Ba6Sr2RhAu intermetallic [No. 225]
functional: r²SCAN
unscreened plasma energy of free electrons: 2.32 eV
lowest plasmon: 4.31 eV
width of clear window above plasmon: 0.00 eV
plasmonic quality −ε1/ε2 at 633 nm: 0.59
sunlight absorbed by an opaque piece: 45 %
daylight through a 10 nm film: 48 %

Ho4NiGa12 intermetallic [No. 229]
functional: r²SCAN
unscreened plasma energy of free electrons: 3.49 eV
lowest plasmon: 14.55 eV
plasmonic quality −ε1/ε2 at 633 nm: 0.15
sunlight absorbed by an opaque piece: 32 %
daylight through a 10 nm film: 13 %
mean interband ε2 from 800 to 2500 nm: 64

Sr2Mg3AlSn4 intermetallic [No. 115]
functional: r²SCAN
unscreened plasma energy of free electrons: 4.43 eV
least unscreened plasma energy over polarisations: 0.40 eV
lowest plasmon: 11.84 eV
sunlight absorbed by an opaque piece: 44 %
daylight through a 10 nm film: 20 %
width of hyperbolic range: 0.88 eV

Mo3P [I-42m]
functional: r²SCAN
unscreened plasma energy of free electrons: 2.64 eV
least unscreened plasma energy over polarisations: 2.44 eV
plasmonic quality −ε1/ε2 at 633 nm: 0.05
sunlight absorbed by an opaque piece: 35 %
daylight through a 10 nm film: 13 %
mean interband ε2 from 800 to 2500 nm: 66

WRe3Be8 intermetallic [No. 156]
functional: r²SCAN
unscreened plasma energy of free electrons: 5.09 eV
least unscreened plasma energy over polarisations: 4.63 eV
lowest plasmon: 8.96 eV
sunlight absorbed by an opaque piece: 39 %
daylight through a 10 nm film: 19 %
width of hyperbolic range: 0.00 eV

LaSc2Al3 intermetallic [No. 123]
functional: r²SCAN
unscreened plasma energy of free electrons: 3.27 eV
least unscreened plasma energy over polarisations: 2.09 eV
lowest plasmon: 13.36 eV
plasmonic quality −ε1/ε2 at 633 nm: 0.12
sunlight absorbed by an opaque piece: 40 %
daylight through a 10 nm film: 18 %

Pd3Ga [Cmcm]
functional: r²SCAN
unscreened plasma energy of free electrons: 5.67 eV
least unscreened plasma energy over polarisations: 5.15 eV
lowest plasmon: 20.39 eV
plasmonic quality −ε1/ε2 at 633 nm: 0.43
sunlight absorbed by an opaque piece: 35 %
daylight through a 10 nm film: 27 %

MgNiIrSn intermetallic [No. 216]
functional: r²SCAN
unscreened plasma energy of free electrons: 6.00 eV
lowest plasmon: 17.70 eV
plasmonic quality −ε1/ε2 at 633 nm: 0.05
sunlight absorbed by an opaque piece: 40 %
daylight through a 10 nm film: 35 %
mean interband ε2 from 800 to 2500 nm: 17

Ba2AlS4 (barium aluminum sulfide) [No. 11]
functional: r2SCAN+rVV10
unscreened plasma energy of free electrons: 2.94 eV
least unscreened plasma energy over polarisations: 0.07 eV
lowest plasmon: 2.42 eV
interband onset: 0.66 eV
width of clear window above plasmon: 1.94 eV
sunlight absorbed by an opaque piece: 68 %

Sr2Au5Zn5 intermetallic [No. 47]
functional: r²SCAN
unscreened plasma energy of free electrons: 6.12 eV
least unscreened plasma energy over polarisations: 4.98 eV
lowest plasmon: 8.32 eV
plasmonic quality −ε1/ε2 at 633 nm: 1.3
sunlight absorbed by an opaque piece: 23 %
daylight through a 10 nm film: 37 %

LuPtSn [P-62m]
functional: r²SCAN
unscreened plasma energy of free electrons: 3.26 eV
least unscreened plasma energy over polarisations: 2.52 eV
lowest plasmon: 14.88 eV
sunlight absorbed by an opaque piece: 49 %
daylight through a 10 nm film: 24 %
width of hyperbolic range: 0.00 eV

La3ScNi8 intermetallic [No. 160]
functional: r²SCAN
unscreened plasma energy of free electrons: 2.71 eV
least unscreened plasma energy over polarisations: 2.46 eV
lowest plasmon: 11.19 eV
plasmonic quality −ε1/ε2 at 633 nm: 0.03
sunlight absorbed by an opaque piece: 39 %
daylight through a 10 nm film: 18 %

HfZn11Al intermetallic [No. 12]
functional: r²SCAN
unscreened plasma energy of free electrons: 5.04 eV
least unscreened plasma energy over polarisations: 4.76 eV
lowest plasmon: 13.39 eV
sunlight absorbed by an opaque piece: 36 %
daylight through a 10 nm film: 9 %
width of hyperbolic range: 0.00 eV

CaPt2Au3 [P6/mmm]
functional: r²SCAN
unscreened plasma energy of free electrons: 5.19 eV
least unscreened plasma energy over polarisations: 4.98 eV
plasmonic quality −ε1/ε2 at 633 nm: 0.31
sunlight absorbed by an opaque piece: 39 %
daylight through a 10 nm film: 30 %
width of hyperbolic range: 0.00 eV

Y8Sb4AsSe3 [No. 166]
functional: r2SCAN+rVV10
unscreened plasma energy of free electrons: 4.12 eV
lowest plasmon: 15.62 eV
sunlight absorbed by an opaque piece: 61 %
daylight through a 10 nm film: 48 %
width of hyperbolic range: 0.00 eV
mean interband ε2 from 800 to 2500 nm: 2.3

ZrRhSi [P21/m]
functional: r²SCAN
unscreened plasma energy of free electrons: 2.77 eV
least unscreened plasma energy over polarisations: 1.56 eV
lowest plasmon: 19.36 eV
sunlight absorbed by an opaque piece: 47 %
daylight through a 10 nm film: 20 %
width of hyperbolic range: 0.00 eV

Ta3CrAl2C2 (tantalum chromium aluminum carbide) [No. 156]
functional: r²SCAN
unscreened plasma energy of free electrons: 3.53 eV
least unscreened plasma energy over polarisations: 1.82 eV
lowest plasmon: 20.58 eV
sunlight absorbed by an opaque piece: 47 %
daylight through a 10 nm film: 27 %
width of hyperbolic range: 0.00 eV

CaMg8Ga4 intermetallic [No. 139]
functional: r²SCAN
unscreened plasma energy of free electrons: 5.79 eV
least unscreened plasma energy over polarisations: 4.73 eV
lowest plasmon: 12.14 eV
plasmonic quality −ε1/ε2 at 633 nm: 0.96
sunlight absorbed by an opaque piece: 22 %
daylight through a 10 nm film: 18 %

BaPt2Cd4 [P42/mnm]
functional: r²SCAN
unscreened plasma energy of free electrons: 4.79 eV
least unscreened plasma energy over polarisations: 4.36 eV
lowest plasmon: 7.89 eV
plasmonic quality −ε1/ε2 at 633 nm: 0.54
sunlight absorbed by an opaque piece: 39 %
daylight through a 10 nm film: 33 %

Ca2RhAuN (calcium rhodium gold nitride) [No. 123]
functional: r²SCAN
unscreened plasma energy of free electrons: 4.96 eV
least unscreened plasma energy over polarisations: 2.84 eV
lowest plasmon: 3.16 eV
width of clear window above plasmon: 0.00 eV
plasmonic quality −ε1/ε2 at 633 nm: 0.26
sunlight absorbed by an opaque piece: 40 %

CaAg2Sb2 (calcium silver antimonide) [No. 63]
functional: r²SCAN
unscreened plasma energy of free electrons: 4.84 eV
least unscreened plasma energy over polarisations: 1.86 eV
lowest plasmon: 12.23 eV
plasmonic quality −ε1/ε2 at 633 nm: 0.22
sunlight absorbed by an opaque piece: 40 %
daylight through a 10 nm film: 41 %

Ga3Sn intermetallic [No. 225]
functional: r²SCAN
unscreened plasma energy of free electrons: 11.34 eV
lowest plasmon: 13.48 eV
plasmonic quality −ε1/ε2 at 633 nm: 2.8
sunlight absorbed by an opaque piece: 8 %
daylight through a 10 nm film: 9 %
mean interband ε2 from 800 to 2500 nm: 51

NiCu5Zn [Cm]
functional: r²SCAN
unscreened plasma energy of free electrons: 7.35 eV
least unscreened plasma energy over polarisations: 7.26 eV
lowest plasmon: 10.71 eV
plasmonic quality −ε1/ε2 at 633 nm: 0.77
sunlight absorbed by an opaque piece: 27 %
daylight through a 10 nm film: 28 %

Mg2Pd9Zn intermetallic [No. 123]
functional: r²SCAN
unscreened plasma energy of free electrons: 5.21 eV
least unscreened plasma energy over polarisations: 5.00 eV
plasmonic quality −ε1/ε2 at 633 nm: 0.37
sunlight absorbed by an opaque piece: 31 %
daylight through a 10 nm film: 25 %
width of hyperbolic range: 0.00 eV

La2Rh3IrGe4 (lanthanum rhodium iridium germanide) [No. 115]
functional: r²SCAN
unscreened plasma energy of free electrons: 3.98 eV
least unscreened plasma energy over polarisations: 2.37 eV
lowest plasmon: 15.22 eV
plasmonic quality −ε1/ε2 at 633 nm: 0.08
sunlight absorbed by an opaque piece: 44 %
daylight through a 10 nm film: 33 %

YAu8Ga2 intermetallic [No. 12]
functional: r²SCAN
unscreened plasma energy of free electrons: 4.98 eV
least unscreened plasma energy over polarisations: 3.72 eV
lowest plasmon: 11.36 eV
plasmonic quality −ε1/ε2 at 633 nm: 0.60
sunlight absorbed by an opaque piece: 32 %
daylight through a 10 nm film: 22 %

TaNb2VN [P4/mmm]
functional: r²SCAN
unscreened plasma energy of free electrons: 4.82 eV
least unscreened plasma energy over polarisations: 4.15 eV
lowest plasmon: 12.84 eV
sunlight absorbed by an opaque piece: 39 %
daylight through a 10 nm film: 18 %
width of hyperbolic range: 0.00 eV

Ti2RuGe2 [P4/mbm]
functional: r²SCAN
unscreened plasma energy of free electrons: 2.40 eV
least unscreened plasma energy over polarisations: 2.04 eV
lowest plasmon: 19.70 eV
sunlight absorbed by an opaque piece: 46 %
daylight through a 10 nm film: 20 %
width of hyperbolic range: 0.00 eV

YMgInAl intermetallic [No. 47]
functional: r²SCAN
unscreened plasma energy of free electrons: 5.05 eV
least unscreened plasma energy over polarisations: 4.93 eV
lowest plasmon: 12.95 eV
plasmonic quality −ε1/ε2 at 633 nm: 0.00
sunlight absorbed by an opaque piece: 40 %
daylight through a 10 nm film: 15 %

Au7Sn3 intermetallic [No. 12]
functional: r²SCAN
unscreened plasma energy of free electrons: 5.82 eV
least unscreened plasma energy over polarisations: 5.41 eV
lowest plasmon: 10.04 eV
plasmonic quality −ε1/ε2 at 633 nm: 0.91
sunlight absorbed by an opaque piece: 24 %
daylight through a 10 nm film: 20 %

Na2Ag3Cd intermetallic [No. 166]
functional: r²SCAN
unscreened plasma energy of free electrons: 4.70 eV
lowest plasmon: 7.51 eV
plasmonic quality −ε1/ε2 at 633 nm: 2.7
sunlight absorbed by an opaque piece: 17 %
daylight through a 10 nm film: 44 %
width of hyperbolic range: 0.00 eV

NbCo2Ru intermetallic [No. 123]
functional: r²SCAN
unscreened plasma energy of free electrons: 5.41 eV
least unscreened plasma energy over polarisations: 4.85 eV
lowest plasmon: 9.59 eV
sunlight absorbed by an opaque piece: 36 %
daylight through a 10 nm film: 12 %
width of hyperbolic range: 0.00 eV